First-principles data

Within HSE06 hybrid DFT, Ge$_{2}$LaPdPt [C2] is found to have an electronic DOS in a window of about ±0.4 eV centered on the Fermi energy of 0.399 states/eV per atom.